Computed values

pseudomorphic Ta on Al(111) by rev-vdW-DF2 (remark: the same calculation in r2SCAN+rVV10 missed its lab check on wetting) => per-atom energy of deposited monolayer 1 relative to the unstrained bulk metal (negative if the film wets the substrate) 0.82 eV, incremental formation energy per atom of layer 2 vs. unstrained bulk metal -0.02 eV, incremental formation energy per atom of layer 3 vs. unstrained bulk metal 0.16 eV, formation energy of the first monolayer per unit area, from the bulk metal and the bare substrate 1.87 J/m^2, adsorption energy per atom of the first monolayer, free-atom reference (positive = exothermic) 7.43 eV, subsurface burial energy of the first monolayer, per atom (negative if burial is favored) -0.98 eV
coherent epitaxial Zn film on Cu(100) by r²SCAN+rVV10 (remark: this method missed its lab check on wetting) => per-atom energy of deposited monolayer 1 relative to the unstrained bulk metal (negative if the film wets the substrate) -0.37 eV, incremental formation energy per atom of layer 2 vs. unstrained bulk metal 0.04 eV, incremental formation energy per atom of layer 3 vs. unstrained bulk metal 0.10 eV, formation energy of the first monolayer per unit area, from the bulk metal and the bare substrate -0.93 J/m^2, adsorption energy per atom of the first monolayer, free-atom reference (positive = exothermic) 2.06 eV, subsurface burial energy of the first monolayer, per atom (negative if burial is favored) 0.22 eV
coherent epitaxial Os film on Ta(100) by GGA-PBEsol (remark: the same calculation in r2SCAN+rVV10 missed its lab check on wetting) => per-atom energy of deposited monolayer 1 relative to the unstrained bulk metal (negative if the film wets the substrate) -0.22 eV, incremental formation energy per atom of layer 2 vs. unstrained bulk metal 1.06 eV, incremental formation energy per atom of layer 3 vs. unstrained bulk metal 0.99 eV, formation energy of the first monolayer per unit area, from the bulk metal and the bare substrate -0.33 J/m^2, adsorption energy per atom of the first monolayer, free-atom reference (positive = exothermic) 9.68 eV, subsurface burial energy of the first monolayer, per atom (negative if burial is favored) -0.05 eV
pseudomorphic Ru on Au(111) by rev-vdW-DF2 (remark: the same calculation in r2SCAN+rVV10 missed its lab check on wetting) => per-atom energy of deposited monolayer 1 relative to the unstrained bulk metal (negative if the film wets the substrate) 1.82 eV, incremental formation energy per atom of layer 2 vs. unstrained bulk metal -0.22 eV, incremental formation energy per atom of layer 3 vs. unstrained bulk metal 0.24 eV, formation energy of the first monolayer per unit area, from the bulk metal and the bare substrate 3.94 J/m^2, adsorption energy per atom of the first monolayer, free-atom reference (positive = exothermic) 5.34 eV, subsurface burial energy of the first monolayer, per atom (negative if burial is favored) -0.63 eV
pseudomorphic Rh on Au(111) by GGA-PBEsol (remark: the same calculation in r2SCAN+rVV10 missed its lab check on wetting) => per-atom energy of deposited monolayer 1 relative to the unstrained bulk metal (negative if the film wets the substrate) 1.14 eV, incremental formation energy per atom of layer 2 vs. unstrained bulk metal 0.10 eV, incremental formation energy per atom of layer 3 vs. unstrained bulk metal 0.22 eV, formation energy of the first monolayer per unit area, from the bulk metal and the bare substrate 2.52 J/m^2, adsorption energy per atom of the first monolayer, free-atom reference (positive = exothermic) 5.54 eV, subsurface burial energy of the first monolayer, per atom (negative if burial is favored) -0.55 eV
ruthenium film strained to the in-plane lattice constant of bare cubic TaN(100) by rev-vdW-DF2 (remark: the same calculation in r2SCAN+rVV10 missed its lab check on wetting; depends on the slab's thickness, as the crystal is unstable; includes a change of the substrate itself; a soft, vacancy-free slab, unlike the real crystal; the slab's layers can slide, which moves energies by 0.2 eV) => per-atom energy of deposited monolayer 1 relative to the unstrained bulk metal (negative if the film wets the substrate) 0.95 eV, formation energy of the first monolayer per unit area, from the bulk metal and the bare substrate 1.58 J/m^2, adsorption energy per atom of the first monolayer, free-atom reference (positive = exothermic) 6.21 eV
coherent epitaxial Ta film on Ir(111) by GGA-PBEsol (remark: the same calculation in r2SCAN+rVV10 missed its lab check on wetting) => per-atom energy of deposited monolayer 1 relative to the unstrained bulk metal (negative if the film wets the substrate) -0.05 eV, incremental formation energy per atom of layer 2 vs. unstrained bulk metal 0.21 eV, incremental formation energy per atom of layer 3 vs. unstrained bulk metal 0.41 eV, formation energy of the first monolayer per unit area, from the bulk metal and the bare substrate -0.13 J/m^2, adsorption energy per atom of the first monolayer, free-atom reference (positive = exothermic) 8.98 eV, subsurface burial energy of the first monolayer, per atom (negative if burial is favored) -0.94 eV
pseudomorphic Co on Zn(0001) by RPBE (remark: the same calculation in r2SCAN+rVV10 missed its lab check on wetting) => per-atom energy of deposited monolayer 1 relative to the unstrained bulk metal (negative if the film wets the substrate) 0.90 eV, incremental formation energy per atom of layer 2 vs. unstrained bulk metal -0.08 eV, incremental formation energy per atom of layer 3 vs. unstrained bulk metal 0.15 eV, formation energy of the first monolayer per unit area, from the bulk metal and the bare substrate 2.31 J/m^2, adsorption energy per atom of the first monolayer, free-atom reference (positive = exothermic) 3.46 eV, subsurface burial energy of the first monolayer, per atom (negative if burial is favored) -0.64 eV
pseudomorphic Au on Pt(111) by GGA-PBEsol (remark: the same calculation in r2SCAN+rVV10 missed its lab check on wetting) => per-atom energy of deposited monolayer 1 relative to the unstrained bulk metal (negative if the film wets the substrate) -0.29 eV, incremental formation energy per atom of layer 2 vs. unstrained bulk metal -0.04 eV, incremental formation energy per atom of layer 3 vs. unstrained bulk metal 0.04 eV, formation energy of the first monolayer per unit area, from the bulk metal and the bare substrate -0.70 J/m^2, adsorption energy per atom of the first monolayer, free-atom reference (positive = exothermic) 4.02 eV, subsurface burial energy of the first monolayer, per atom (negative if burial is favored) 0.31 eV
coherent epitaxial Zn film on Mo(110) by RPBE (remark: the same calculation in r2SCAN+rVV10 missed its lab check on wetting) => per-atom energy of deposited monolayer 1 relative to the unstrained bulk metal (negative if the film wets the substrate) -0.68 eV, incremental formation energy per atom of layer 2 vs. unstrained bulk metal -0.03 eV, incremental formation energy per atom of layer 3 vs. unstrained bulk metal 0.02 eV, formation energy of the first monolayer per unit area, from the bulk metal and the bare substrate -1.54 J/m^2, adsorption energy per atom of the first monolayer, free-atom reference (positive = exothermic) 1.43 eV, subsurface burial energy of the first monolayer, per atom (negative if burial is favored) 1.28 eV
pseudomorphic Co on clean TiN(100) by RPBE (remark: the same calculation in r2SCAN+rVV10 missed its lab check on wetting) => per-atom energy of deposited monolayer 1 relative to the unstrained bulk metal (negative if the film wets the substrate) 1.42 eV, incremental formation energy per atom of layer 2 vs. unstrained bulk metal -0.33 eV, incremental formation energy per atom of layer 3 vs. unstrained bulk metal 0.10 eV, formation energy of the first monolayer per unit area, from the bulk metal and the bare substrate 2.54 J/m^2, adsorption energy per atom of the first monolayer, free-atom reference (positive = exothermic) 2.94 eV
coherent epitaxial Rh film on Re(0001) by GGA-PBEsol (remark: the same calculation in r2SCAN+rVV10 missed its lab check on wetting) => per-atom energy of deposited monolayer 1 relative to the unstrained bulk metal (negative if the film wets the substrate) -0.62 eV, incremental formation energy per atom of layer 2 vs. unstrained bulk metal 0.27 eV, incremental formation energy per atom of layer 3 vs. unstrained bulk metal -0.01 eV, formation energy of the first monolayer per unit area, from the bulk metal and the bare substrate -1.51 J/m^2, adsorption energy per atom of the first monolayer, free-atom reference (positive = exothermic) 7.29 eV, subsurface burial energy of the first monolayer, per atom (negative if burial is favored) 0.56 eV